Crystal	Space group	Case	Method	Remark	Result
MnSi<sub>2</sub>Zr<sub>6</sub>	P31m	neutral V<sub>Si</sub> center, 27-atom supercell	LDA	-	density of states within about 0.4 eV of the Fermi energy 1.108 states/eV per atom
Au<sub>2</sub>RhSc<sub>3</sub>	P4/mmm	(1 1 0) face, 9.3 Å slab	HSE06	-	workfunction 3.6 eV
Ta3TiC3Si	Cm	-	PBEsol	-	cell volume per atom 13 Å3/atom
AuBi<sub>2</sub>Sb	R-3m	(10-10) face, 11.2 Å slab	r2SCAN+SOC	-	density of states within about 0.2 eV of the Fermi energy 0.457 states/eV per atom
ScOI (scandium oxyiodide)	-	Br<sub>I</sub> center (2-fold site) in a sheet, 25% Br-doped	HSE06	doubtful	E<sub>vac</sub> − E<sub>CBM</sub> 3.4 eV
Ir<sub>3</sub>Sc<sub>2</sub>Y	P4/mmm	(1 1 0) face, 6.8 Å slab	r²SCAN	doubtful	density of states within about 0.2 eV of the Fermi energy 0.557 states/eV per atom
ILaTl	P-3m1	-	rVV10	-	harmonic average of the effective mass of holes over crystal directions 0.469 m₀; G<sub>VRH</sub> 13.14 GPa; aggregate Young's modulus Y (VRH) 33.87 GPa; second-order elastic constant C<sub>11</sub> 58.77 GPa; second-order elastic constant C<sub>12</sub> 21.03 GPa
Ge<sub>2</sub>Ru<sub>2</sub>Zr	I4/mmm	-	PBEsol	-	cell volume per atom 16 Å3/atom
AgPd<sub>2</sub>Zn<sub>6</sub>	P-62m	(10-10) face, 12.8 Å slab	r²SCAN	-	calculated bandgap 0.0 eV
AsCuSr	P6<sub>3</sub>/mmc	(11-20) face, 8.4 Å slab	LDA	-	E<sub>vac</sub> − E<sub>CBM</sub> 3.2 eV
N<sub>3</sub>TaZr	Pnma	(1 0 0) face, 11.4 Å slab	EV93	-	E<sub>vac</sub> − E<sub>CBM</sub> 4.4 eV
ordered Ge<sub>0.5</sub>Si<sub>0.5</sub>O<sub>2</sub>	I4<sub>1</sub>md	-	PBEsol	-	formation enthalpy -2.3 eV atom⁻¹
La2Pd6Al	R-3m	-	PBEsol	-	cell volume per atom 19 Å3/atom
SrPdRhGe₂	#119	neutral Ge_Pd, 25-atom simulation cell, with respect to the elemental phases	LDA	doubtful: it includes the strain energy of another functional's geometry	ΔE<sub>f</sub> 1.2 eV
Ag<sub>2</sub>O<sub>6</sub>TeZn<sub>2</sub>	C2/m	Cd<sub>Zn</sub> center, site fraction 1/8	HSE06	-	calculated widest gap in the density of states around E<sub>F</sub> 2.077 eV; calculated energy gap between occupied and unoccupied states 2.077 eV
CSc<sub>3</sub>	Immm	-	HSE06	-	calculated bandgap 0.0 eV
Ru15Rh	Amm2	-	HSE06	-	density of states within about 0.4 eV of the Fermi energy 0.658 states/eV per atom
Co<sub>4</sub>GaSc<sub>5</sub>	P4/mmm	(1 1 0) face, 4.4 Å slab	PBEsol+DMFT	-	maximum PM-phase persistent d-shell moment 0.438 μ_B; largest instantaneous d-electron local moment 1.463 μ_B; mass enhancement factor 1.405
CuPt<sub>2</sub>Ti	I4/mmm	-	TM	-	density of states within about 0.4 eV of the Fermi energy 0.414 states/eV per atom
GaMg<sub>3</sub>	Pm-3m	(3 1 1) face, 11.7 Å slab	PBEsol	-	surface energy per unit area 0.8 J/m²
F<sub>5</sub>NaNbORb<sub>2</sub>	I4mm	-	WC	doubtful: the average over energy may be far from the value at the Fermi level itself, and can even change the other way	density of states within about 0.4 eV of the Fermi energy 0.293 states/eV per atom
Ag<sub>2</sub>Al<sub>7</sub>La<sub>2</sub>Sr	C2/m	neutral V<sub>Al</sub> center (6-fold site), 36-atom supercell	r²SCAN	-	density of states within about 0.4 eV of the Fermi energy 0.448 states/eV per atom
AuRh<sub>3</sub>Y<sub>2</sub>	R-3m	Ni<sub>Au</sub> center, site fraction 1/4	LDA	doubtful: it includes the strain energy of another functional's geometry	ΔE<sub>sub</sub> 0.1 eV
Al<sub>7</sub>Cu<sub>2</sub>LaY<sub>2</sub>	C2/m	-	r²SCAN	-	cell parameter a 9.581 Å; lattice constant b 5.531 Å; lattice constant c 9.114 Å
Ba4Sr3Ca2	C2/m	-	r²SCAN	-	cell parameter a 19.82 Å; lattice constant b 6.869 Å; lattice constant c 7.964 Å; crystallographic density D<sub>x</sub> 2.923 g cm⁻³; average nearest-neighbor distance 4.107 Å; angle between the a and c axes of the conventional cell 110.8 degrees
Al<sub>4</sub>CuRu	P4/mmm	neutral V<sub>Cu</sub> center, 24-atom simulation cell, +0.75% equibiaxial strain parallel to (001)	MS2	-	density of states within about 0.4 eV of the Fermi energy 0.474 states/eV per atom
AuGaZr	Pnma	(1 1 0) face, 3.4 Å slab	HSEsol+SOC	-	workfunction 4.1 eV
ZrB<sub>12</sub> (zirconium dodecaboride)	Fm-3m	(0 0 1) face, 11.0 Å slab	MVS	-	density of states within about 0.2 eV of the Fermi energy 0.152 states/eV per atom
zinc-blende InAs	F-43m	B substituting for In, 1 in 16	HSE06	-	ΔE<sub>sub</sub> 2.0 eV
In<sub>4</sub>Sc<sub>4</sub>Se<sub>5</sub>Te<sub>3</sub>	Cm	-	MACE-MPA-0 (machine-learned potential)	-	formation enthalpy -1.1 eV atom⁻¹
Cu<sub>3</sub>S<sub>4</sub>Zn	P-43m	-	LDA	-	density of states within about 0.4 eV of the Fermi energy 0.641 states/eV per atom; ω<sub>max</sub>(Γ) of the simulation cell 339.7 cm-1
AsAuO<sub>3</sub>	C2/m	-	PBEsol	-	incompressibility 110 GPa